Computed values

## Ir(c-CCHCHCHCH)(C$_2$H$_4$)$_2$* → Ir(C$_2$H$_4$)$_2$* + c-CCHCHCHCH* on Ir(211)
harmonic transition-state theory on optB88-vdW//rev-vdW-DF2 results
remark: the same calculation in rev-vdW-DF2 missed its lab check on barriers; an adsorbate's ring lies on the surface, and has nearly left its metal; the barrier may be too low, as DFT didn't follow the whole path
log10 k$_f$(200 °C) in s⁻¹: 5.7
log10 k$_f$(300 °C) in s⁻¹: 6.8
log10 k$_f$(400 °C) in s⁻¹: 7.7

## Si$_2$H$_6$* decomposition to 2 SiH$_3$* on the acetylacetonate-covered Ru(0001) surface (1.9 ligands/nm²), 1.59 nm² cell, acac: acetylacetonate
harmonic transition-state theory on r2SCAN+rVV10//rev-vdW-DF2 results
remark: the same calculation in rev-vdW-DF2 missed its lab check on clean surfaces' barriers; an adsorbate has partly split; it may split as it lands; the barrier may be too high, as the path starts above the reactants' lowest state; an earlier saddle may be higher
log10 k$_f$(200 °C) in s⁻¹: 2.5
log10 k$_f$(300 °C) in s⁻¹: 4.3
log10 k$_f$(400 °C) in s⁻¹: 5.5

## reaction Ni(CO)* → Ni* + CO* on Ni/Si-terminated NiSi(010) (axes b < a < c)
harmonic transition-state theory on RPBE//rev-vdW-DF2 results
remark: the surface itself rearranges; no saddle was found on the path
log10 k$_f$(200 °C) in s⁻¹: 7.7
log10 k$_f$(300 °C) in s⁻¹: 8.7
log10 k$_f$(400 °C) in s⁻¹: 9.4
log10(k$_{rev}$/s⁻¹) at 300 °C, per site at unit coverages: 13.1

## reaction Hacac* → acac* + H* on Al-terminated Ni2Al3(10-11), Hacac: acetylacetone (enol), acac: acetylacetonate
harmonic transition-state theory on rev-vdW-DF2 results
remark: this method missed its lab check on barriers
log10 k$_f$(200 °C) in s⁻¹: 3.1
log10 k$_f$(300 °C) in s⁻¹: 4.9
log10 k$_f$(400 °C) in s⁻¹: 6.2
log10(k$_{rev}$/s⁻¹) at 300 °C, per site at unit coverages: -3.5
log10 of the reactive sticking coefficient at 300 °C: 0.0

## surface step OH_ads → H_ads + O_ads on D0_23-ZrAl$_3$(110) (Al-terminated)
harmonic transition-state theory on optB88-vdW//rev-vdW-DF2 results
remark: the same calculation in rev-vdW-DF2 missed its lab check on barriers
log10 k$_f$(200 °C) in s⁻¹: 4.8
log10 k$_f$(300 °C) in s⁻¹: 6.2
log10 k$_f$(400 °C) in s⁻¹: 7.2
log10(k$_{rev}$/s⁻¹) at 300 °C, per site at unit coverages: 0.4

## CHC(O)CHCC + O → CCCHC(C)O + OH reaction with all species adsorbed on Rh(100)
harmonic transition-state theory on RPBE//rev-vdW-DF2 results
log10 of the forward rate coefficient in s⁻¹ per surface site at 200 °C, for unit coverages of the reactants: 7.5
log10 of the forward rate coefficient in s⁻¹ per surface site at 300 °C, for unit coverages of the reactants: 8.5
log10 of the forward rate coefficient in s⁻¹ per surface site at 400 °C, for unit coverages of the reactants: 9.2
log10(k$_{rev}$/s⁻¹) at 300 °C, per site at unit coverages: 4.8

## splitting of Zn(C$_2$H$_5$)$_2$Cl* into co-products Zn(C$_2$H$_5$)Cl* and C$_2$H$_5$* on the (110) face of tungsten
harmonic transition-state theory on RPBE//rev-vdW-DF2 results
remark: a bond is so stretched that an adsorbate may be little more than its pieces; the path may not begin at the reactant's pose; a reactant or product has no intact minimum; further bonds break past the saddle
log10 k$_f$(200 °C) in s⁻¹: 11.8
log10 k$_f$(300 °C) in s⁻¹: 11.8
log10 k$_f$(400 °C) in s⁻¹: 11.9

## HBr dissociation (HBr* → Br* + H*) on NbSi$_2$(10$\bar{1}$2), Si terminated, at a Br precoverage of 6.5 per nm², in-plane cell area 1.53 nm²
harmonic transition-state theory on RPBE//rev-vdW-DF2 results
remark: the surface itself rearranges
log10 k$_f$(200 °C) in s⁻¹: 1.2
log10 k$_f$(300 °C) in s⁻¹: 3.1
log10 k$_f$(400 °C) in s⁻¹: 4.5
log10(k$_{rev}$/s⁻¹) at 300 °C, per site at unit coverages: 3.4
log10 of the probability of reaction per impinging gas molecule at 300 °C, provided the layer does not block it: -11.9

## reaction Al(N(CH3)2)(acac)* → Al(N(CH3)2)* + acac* on Al/Cu-terminated θ-CuAl2(101), acac: acetylacetonate
harmonic transition-state theory on r2SCAN+rVV10//rev-vdW-DF2 results
remark: the same calculation in rev-vdW-DF2 missed its lab check on barriers; DFT didn't follow the whole path
log10 k$_f$(200 °C) in s⁻¹: -1.7
log10 k$_f$(300 °C) in s⁻¹: 1.0
log10 k$_f$(400 °C) in s⁻¹: 2.8
log10(k$_{rev}$/s⁻¹) at 300 °C, per site at unit coverages: 5.5

## elementary step *PtF$_6$ + *Si(CH$_3$)$_3$ → *PtF$_5$ + *SiF(CH$_3$)$_3$ on the Pt(111) surface
harmonic transition-state theory on rev-vdW-DF2 results
remark: this method missed its lab check on barriers; the saddle is only one stage's, and another may be higher; a lower minimum lies just before the saddle; DFT didn't follow the whole path
log10 of the forward rate coefficient in s⁻¹ per surface site at 200 °C, for unit coverages of the reactants: 6.2
log10 of the forward rate coefficient in s⁻¹ per surface site at 300 °C, for unit coverages of the reactants: 7.2
log10 of the forward rate coefficient in s⁻¹ per surface site at 400 °C, for unit coverages of the reactants: 8.0

## surface reaction Ni(CH$_2$CHCH$_2$)$_2$* → Ni(CH$_2$CHCH$_2$)(CH$_2$CCH$_2$)* + H* on the (100) face of δ-Ni$_2$Si (lattice axes ordered b < a < c) with Ni termination and 22.9 preadsorbed Ni per nm², in-plane cell area 1.05 nm²
harmonic transition-state theory on r2SCAN+rVV10//rev-vdW-DF2 results
remark: the same calculation in rev-vdW-DF2 missed its lab check on clean surfaces' barriers; may include the slab's own magnetism; close to its periodic image, so may depend on the cell's size; an adsorbed state may be short-lived; the program warned about an electronic state; only an estimate, as no saddle converged; may be too fast, as any rise to the separated fragments isn't counted
log10 k$_f$(200 °C) in s⁻¹: 5.1
log10 k$_f$(300 °C) in s⁻¹: 6.4
log10 k$_f$(400 °C) in s⁻¹: 7.4

## the reaction Hf(MeCp)2(NH)* → Hf(MeCp)(NH)* + (MeCp)* on Hf/N-terminated HfN(100)
harmonic transition-state theory on rev-vdW-DF2 results
remark: this method missed its lab check on barriers; an adsorbate's ring lies on the surface, and has nearly left its metal
log10 k$_f$(200 °C) in s⁻¹: 10.3
log10 k$_f$(300 °C) in s⁻¹: 10.9
log10 k$_f$(400 °C) in s⁻¹: 11.3

## the reaction Al(C2H5)(EtCp)* → Al(EtCp)* + C2H5* on Al/Ru-terminated RuAl(110)
harmonic transition-state theory on rev-vdW-DF2 results
remark: this method missed its lab check on barriers; an adsorbate's ring lies on the surface, and has nearly left its metal
log10 k$_f$(200 °C) in s⁻¹: 6.8
log10 k$_f$(300 °C) in s⁻¹: 7.7
log10 k$_f$(400 °C) in s⁻¹: 8.3

## reaction AlH(iPr-amd)* → AlH* + iPr-amd* on Al/Cu-terminated η2-CuAl(001) (axes b < c < a), iPr-amd: N,N'-diisopropylacetamidinate
harmonic transition-state theory on r2SCAN+rVV10//rev-vdW-DF2 results
remark: the same calculation in rev-vdW-DF2 missed its lab check on barriers; the barrier may be far too high, as the path may not begin at the reactant's lowest pose
log10 k$_f$(200 °C) in s⁻¹: 2.4
log10 k$_f$(300 °C) in s⁻¹: 4.5
log10 k$_f$(400 °C) in s⁻¹: 6.0
log10(k$_{rev}$/s⁻¹) at 300 °C, per site at unit coverages: 4.5

## cleavage of a bond to Cl in SiCl$_2$N(C(CH$_3$)(NCH$_3$))(CH$_3$)* forming SiClN(C(CH$_3$)(NCH$_3$))(CH$_3$)* and Cl* on CoSi$_2$(110) terminated by a mixed Co/Si layer
harmonic transition-state theory on r2SCAN+rVV10//rev-vdW-DF2 results
remark: the same calculation in rev-vdW-DF2 missed its lab check on barriers
log10 k$_f$(200 °C) in s⁻¹: 8.2
log10 k$_f$(300 °C) in s⁻¹: 9.0
log10 k$_f$(400 °C) in s⁻¹: 9.7
log10(k$_{rev}$/s⁻¹) at 300 °C, per site at unit coverages: 9.3

## reaction Al(C$_2$H$_5$)$_3$* → Al(C$_2$H$_5$)$_2$* + C$_2$H$_5$* on Al/Sc-terminated Al$_3$Sc(111) precovered with 3.4 N(CH$_3$)$_2$ per nm², in-plane cell area 1.16 nm²
harmonic transition-state theory on r2SCAN+rVV10//rev-vdW-DF2 results
remark: the same calculation in rev-vdW-DF2 missed its lab check on clean surfaces' barriers; the layer rearranges into a higher form than its reference, and a lower one may exist; may be too fast, as any rise to the separated fragments isn't counted
log10 k$_f$(200 °C) in s⁻¹: 2.4
log10 k$_f$(300 °C) in s⁻¹: 3.6
log10 k$_f$(400 °C) in s⁻¹: 4.5

## conversion of cyclo[CH(CH$_3$)CH$_2$N(CH$_3$)$_2$SiO]* into SiN(CH$_2$CH(CH$_3$)(O))(CH$_3$)$_2$* on nickel(111)
harmonic transition-state theory on r2SCAN+rVV10//rev-vdW-DF2 results
remark: the same calculation in rev-vdW-DF2 missed its lab check on barriers
log10 k$_f$(200 °C) in s⁻¹: 0.0
log10 k$_f$(300 °C) in s⁻¹: 2.2
log10 k$_f$(400 °C) in s⁻¹: 3.7
log₁₀ of the backward rate constant k$_b$ (s⁻¹) at 300 °C: 8.4

## Mo(NH)I$_3$(ad) → Mo(HI)NI$_2$(ad) step on the Mo/N termination of β-Mo$_2$N(001)
harmonic transition-state theory on r2SCAN+rVV10//rev-vdW-DF2 results
remark: the same calculation in rev-vdW-DF2 missed its lab check on barriers; the program warned about an electronic state; only an estimate, as no saddle converged
log10 k$_f$(200 °C) in s⁻¹: -13.5
log10 k$_f$(300 °C) in s⁻¹: -8.5
log10 k$_f$(400 °C) in s⁻¹: -5.0

## the reaction AlCl3* → AlCl2* + Cl* on Al/Ir-terminated IrAl(110) precovered with 9.8 F per nm², 1.02 nm² cell
harmonic transition-state theory on optB88-vdW//rev-vdW-DF2 results
remark: the same calculation in rev-vdW-DF2 missed its lab check on clean surfaces' barriers; the surface itself rearranges; the layer rearranges into a lower form than its reference; an adsorbed state may be short-lived; it may split as it lands; the layer has a lower arrangement that the search missed; counts from the reactant's rearranged layer; the search may have missed a lower arrangement of the layer; may include a further rebuilding of the surface; may be too fast, as any rise to the separated fragments isn't counted
log10 k$_f$(200 °C) in s⁻¹: 11.9
log10 k$_f$(300 °C) in s⁻¹: 12.0
log10 k$_f$(400 °C) in s⁻¹: 12.1

## CH$_2$_ad → CH_ad + H_ad on the (010) facet of ScSi terminated by both Sc and Si (axis lengths c < a < b)
harmonic transition-state theory on optB88-vdW//rev-vdW-DF2 results
remark: the same calculation in rev-vdW-DF2 missed its lab check on barriers
log10 k$_f$(200 °C) in s⁻¹: 4.3
log10 k$_f$(300 °C) in s⁻¹: 5.8
log10 k$_f$(400 °C) in s⁻¹: 6.9
log10(k$_{rev}$/s⁻¹) at 300 °C, per site at unit coverages: 3.1

## reaction Mo((CH3)3CN)2(N(CH3)2)2* → Mo((CH3)3CN)2(N(CH3)2)* + N(CH3)2* on Mo/Si-terminated tetragonal MoSi2(110)
harmonic transition-state theory on rev-vdW-DF2 results
remark: this method missed its lab check on barriers; only an estimate, as no saddle converged
log10 k$_f$(200 °C) in s⁻¹: 8.3
log10 k$_f$(300 °C) in s⁻¹: 9.3
log10 k$_f$(400 °C) in s⁻¹: 10.0
log10(k$_{rev}$/s⁻¹) at 300 °C, per site at unit coverages: -2.0
log10 of the reactive sticking coefficient at 300 °C: 0.0

## the reaction SiH3CH3* → CH3* + SiH3* on Si-terminated tetragonal WSi2(112) precovered with 8.0 Cl per nm², 1.24 nm² cell
harmonic transition-state theory on r2SCAN+rVV10//rev-vdW-DF2 results
remark: the same calculation in rev-vdW-DF2 missed its lab check on clean surfaces' barriers; the surface itself rearranges; the layer rearranges into a lower form than its reference; the layer has a lower arrangement that the search missed; counts from the reactant's rearranged layer; the top may be too high, as its layer is in a higher form than the reactant's; may include a further rebuilding of the surface; only an estimate, as no saddle converged
log10 k$_f$(200 °C) in s⁻¹: -23.3
log10 k$_f$(300 °C) in s⁻¹: -17.5
log10 k$_f$(400 °C) in s⁻¹: -13.4

## reaction TiI4* + Al* → TiI3* + AlI* on Al-terminated γ-TiAl(110) precovered with 17.5 Al per nm², in-plane cell area 1.37 nm²
harmonic transition-state theory on RPBE//rev-vdW-DF2 results
remark: an adsorbed state may be short-lived; it may split as it lands; may be too fast, as any rise to the separated fragments isn't counted
log10 of the forward rate coefficient in s⁻¹ per surface site at 200 °C, for unit coverages of the reactants: 9.9
log10 of the forward rate coefficient in s⁻¹ per surface site at 300 °C, for unit coverages of the reactants: 10.4
log10 of the forward rate coefficient in s⁻¹ per surface site at 400 °C, for unit coverages of the reactants: 10.7

## reaction Cu(hfac)(cod)* + O* → Cu(cod)* + CF3C(O)2CHC(CF3)O* on Cu(111), cod: 1,5-cyclooctadiene, hfac: hexafluoroacetylacetonate
harmonic transition-state theory on r2SCAN+rVV10//rev-vdW-DF2 results
remark: the same calculation in rev-vdW-DF2 missed its lab check on barriers; the saddle is only one stage's, and another may be higher; a lower minimum lies just before the saddle; DFT didn't follow the whole path
log10 of the forward rate coefficient in s⁻¹ per surface site at 200 °C, for unit coverages of the reactants: 13.0
log10 of the forward rate coefficient in s⁻¹ per surface site at 300 °C, for unit coverages of the reactants: 13.1
log10 of the forward rate coefficient in s⁻¹ per surface site at 400 °C, for unit coverages of the reactants: 13.1

## reaction Mo(PhMe)2* → Mo(cyclo[C(CH2)CHCHCHCHCH])(PhMe)* + H* on Mo(110) precovered with 1.1 PhMe per nm², in-plane cell area 1.75 nm²
harmonic transition-state theory on optB88-vdW//rev-vdW-DF2 results
remark: the same calculation in rev-vdW-DF2 missed its lab check on clean surfaces' barriers; the barrier may be far too high, as the path may not begin at the reactant's lowest pose; may be too fast, as any rise to the separated fragments isn't counted
log10 k$_f$(200 °C) in s⁻¹: 9.3
log10 k$_f$(300 °C) in s⁻¹: 10.0
log10 k$_f$(400 °C) in s⁻¹: 10.5

## dissociation of adsorbed SiBrI into SiI* and Br* on Si-terminated Mo$_5$Si$_3$(110)
harmonic transition-state theory on optB88-vdW//rev-vdW-DF2 results
remark: the same calculation in rev-vdW-DF2 missed its lab check on barriers
log10 k$_f$(200 °C) in s⁻¹: 6.2
log10 k$_f$(300 °C) in s⁻¹: 7.3
log10 k$_f$(400 °C) in s⁻¹: 8.1
log10(k$_{rev}$/s⁻¹) at 300 °C, per site at unit coverages: 3.5